Calculations on a loss peak (mostly the bend of OH bonded to Si) in the infrared difference spectrum (after less before, reacting groups only, field normal to the surface, 20 cm-1 line width) of the step O-H* + O-SiMe2(NMe2)* → (O)2SiMe2* + HNMe2 (earlier: SiMe2(NMe2)2 binds at O-H and loses NMe2 as HNMe2) on a-SiO₂ (4.1 OH/nm²) (A_cell = 1.5 nm²) with r2SCAN+rVV10 (remark: not checked against measurements; one small patch, and a learned potential made the glass; the product may have lower forms) yield an infrared intensity lost (per cell, as that of one line of the same height) of 140 km/mol.

Calculations on tetrakis(dimethylamido)hafnium adsorbed on a full inhibitor layer of N,N-dimethylaniline (bound by PhNMe2 → C8H10N* + ½ H2; 1.9 per nm²), less one molecule per cell, on bare Ru(0001) (1.57 nm² cell, gas at 10 Pa) with transition-state theory on rev-vdW-DF2//r2SCAN+rVV10 (remark: not checked against measurements; with estimated vibrations) yield a log10 of the equilibrium fractional coverage by the intact molecule, ignoring reactions (250 °C) of -0.9.

Calculations on AlH₃Cl(ads) → AlH₂Cl(ads) + H(ads) on NiAl(110) with mixed Al/Ni termination with rev-vdW-DF2 (remark: this method puts whole depositions too far uphill) yield a reaction energy (each species adsorbed separately) of -0.11 eV.

With LAK + Boltzmann transport with a constant relaxation time, we obtain for Lu7Te (space group Cmcm) (r2SCAN structure, axes a < b < c) (remark: the same calculation in r2SCAN missed its lab check on Hall coefficients for a constant mean free path; a lower, magnetic state may exist; so anisotropic that a polycrystal's value can lie far from the mean) an ordinary weak-field Hall coefficient at 295 K (negative if electron-like) (field along a) of -14.7 ×10⁻¹⁰ m³/C, an ordinary weak-field Hall coefficient at 295 K (negative if electron-like) (field along b) of 0.378 ×10⁻¹⁰ m³/C, an ordinary weak-field Hall coefficient at 295 K (negative if electron-like) (field along c) of -5.46 ×10⁻¹⁰ m³/C and an ordinary weak-field Hall coefficient at 295 K (negative if electron-like) (averaged over directions) of -6.60 ×10⁻¹⁰ m³/C.

With DD-PBE0 on r2SCAN geometries, we obtain for an extra Pb atom in fluorosilicate glass (SiOF) with 7% F (charge 0, mean over cells' lowest sites) (remark: not checked against measurements; the glass is a bond-switching model) a solution energy (against a free Pb atom) of 0.13 eV.

With LC-ωPBE-D3(BJ)/SMD//B3LYP-D4, we obtain for Si-C cleavage by HF(aq) in Si(CH₂SiH₃)₂F-CH₂SiH₃ (cluster model for SiC or SiCO) (3 additional explicit water molecules, 1 M etchant, associative mechanism) (remark: this method missed its lab check; the change with temperature is unreliable) a log10 of the Eyring rate per bond in s⁻¹ (80 °C, 1 mol/L of etchant) of -14.4.

Calculations on gaseous HfF4(NMe3) (name: tetrafluoro(trimethylamine)hafnium) with PBE0-D3(BJ)//ωB97X-D3(BJ) (remark: not checked against measurements) yield a vertical ionization energy of 10.59 eV and an adiabatic ionization energy (the cation is in loosely held pieces) of 8.49 eV.

Calculations on the iron–yttrium neutral-atom pair in isolation (lowest state identified, atoms colliding head-on, vs. initial relative kinetic energy) with scalar-relativistic PBE0 (remark: not checked against measurements) yield a distance of closest approach (at 1 eV) of 1.683 Å, a distance of closest approach (at 3 eV) of 1.579 Å, a distance of closest approach (at 10 eV) of 1.405 Å, a distance of closest approach (at 30 eV) of 1.222 Å, a distance of closest approach (at 100 eV) of 0.996 Å and a distance of closest approach (at 300 eV) of 0.797 Å.

Calculations on GaEt3 adsorbed on bare Co(0001) (coverage 1.19 per nm², reacted: split into GaC4H10 (on Co) and C2H5 (on Co), 1 Ga-C bond opened) with vdW-DF2 (remark: the same calculation in r2SCAN+rVV10 missed its lab check; other products may be lower) yield a reactive adsorption energy from the gas (negative if exothermic) of -0.97 eV.

With r2SCAN+rVV10, we obtain for the reaction AsH3(g) → AsH2* + H* (dissociative adsorption) at the two atoms of one dimer (bare Si and bare Si) on clean Si0.5Ge0.5(001)-2×1, strained to the lattice of Si (−2.0%) (2.36 nm² cell) (remark: this method missed its lab check on barriers; one random arrangement of the alloy) an activation barrier (from the adsorbed state) of 0.74 eV, a transition-state energy (relative to the separated reactants) of -0.34 eV and a reverse barrier of 2.09 eV.

Calculations on a Ga atom (bonded to 5 O; to 6 O without the defect; 3.82 Å from the defect) at an O vacancy holding one H (charge -1; as H on metal; the missing O was bonded to 3 Ga; nearest metals Ga at 1.8 Å, Ga at 2.0 Å, Ga at 2.3 Å, In at 2.8 Å and Ga at 2.9 Å) in amorphous InGaZnO_x (In/Ga/Zn molar ratio 1/4/1) with HSE06 on r2SCAN geometries (remark: such values missed their lab check; a learned potential made the glass; metals trap two of the electrons, and in HSE06 such forms are almost never as stable as charge +1; includes a lasting rearrangement of the glass) yield a quadrupole coupling C_Q of ⁷¹Ga of 10.2 MHz.

With HSE06 ΔSCF, we obtain for a Si atom (bonded to 4 O at 1.59 to 1.77 Å; 1.8 Å from the defect's centre; 4.2 Å into the amorphous Si4O5N2 from the interface) at an N vacancy (charge +1; 3.0 Å into the amorphous Si4O5N2 from the interface) in a stack of Si₄O₅N₂ layer on the (001) surface of silicon (remark: atoms' shifts narrowly missed their lab check; one small model of the interface; atoms move off their sites; the frozen core made Si's shifts 12% too large in test molecules; includes this model's interface dipole) a core-level Si 2p binding-energy shift (relative to the mean line inside the Si without the defect) of 5.09 eV.